YNi₈In₃ (R3m); r2SCAN; enthalpy of formation -0.2 eV atom⁻¹